Calculated properties

I-covered (0.6 per nm²) rearranged C54-TiSi$_{2}$(001), starting from the bare surface, removal of one surface atom as Ti(g), A = 1.57 nm² per surface cell | rev-vdW-DF2//r2SCAN+rVV10 (remark: not checked against measurements; an upper bound) | removal energy at the easiest site found, with any ligands taken from the surface: 7.17 eV
antipolar orthorhombic (Pbca) HfO$_{2}$ with La on 12.5% of the cation sites and compensating vacancies on 3.12% of the O sites, the dopants filling adjacent cation planes in turn normal to the polar phase's c axis, no applied stress or strain, modeled with a Hf$_{28}$La$_{4}$O$_{62}$ cell | LDA (remark: not checked against measurements; the polar phase is strongly distorted) | energy relative to the polar orthorhombic Pca2_1 phase: -11.5 meV per formula unit
gas-phase dissociation Sc(iPr)Cl2⁻ (rearranged) → ScCl2⁻ + iPr | ωB97M-V//ωB97X-D3(BJ) (remark: not checked against measurements) | dissociation energy at 0 K: 2.28 eV
stack of α-In2Se3-type Ga2Se3 (fourfold side up), α-In2Se3-type Ga2Se3 (fourfold side down) and α-In2Se3-type Ga2Se3 (fourfold side down) (bottom to top) in AcBbA BaAcB AbBcA stacking, site letters run upward through the stack, cations lowercase and anions uppercase | optB86b-vdW (remark: not checked against measurements; rough, as the gap is nearly or fully closed; sensitive to the choice of valence shells) | per-interface interlayer cohesive energy: 19.33 meV/Å²
RP Ba$_{5}$Ti$_{4}$O$_{13}$, stress-free, space group Fmm2 | PBEsol (remark: not checked against measurements) | lowest Γ-point optical phonon frequency (44-atom cell, no LO-TO splitting): 53 cm^-1 | highest Γ-point optical phonon frequency (44-atom cell, without LO-TO splitting): 761 cm^-1
reaction Al(CH3)3* → Al(CH3)2* + CH3* on Al-terminated RuAl(100) precovered with 1.9 dmbd per nm², 1.61 nm² cell, dmbd: 2,3-dimethylbutadiene | r2SCAN+rVV10//rev-vdW-DF2 (remark: the same calculation in rev-vdW-DF2 missed its lab check on clean surfaces' barriers) | forward activation barrier from the adsorbed reactant: 1.30 eV | transition-state level on the energy profile, with the gas-phase reactant as zero: -0.01 eV
wurtzite ZnO with Li on 8.33% of the cation sites and Sc on 8.33% of the cation sites, stress-free, one quasi-random Zn40Li4Sc4O48 cell, uniform polarization reversal through the layered hexagonal structure | r2SCAN (remark: the same calculation in r2SCAN+rVV10 missed its lab check; real films switch at far lower fields) | forward-switching intrinsic E$_{c}$, from the steepest gradient of the energy–polarization path: 10.7 MV/cm | E$_{c}$,int from the path's maximum slope, backward direction: 9.5 MV/cm
a shorted capacitor of polar (Pca21) Hf0.5Zr0.5O2 (001) between Mo(110) electrodes, 8 cation planes thick, ordered alloy, bcc Mo strained to fit the film, abrupt single-domain model, polarization counted from cubic fluorite, with Nb in place of the metal of the electrode's first plane at its top interface | PBEsol on r2SCAN+rVV10 geometries (remark: not checked against measurements) | interface-averaged electron Schottky barrier in the up-polarized state minus that in the down-polarized state: 0.04 eV | net energy change on reversing the polarization from down to up: 0.35 J/m²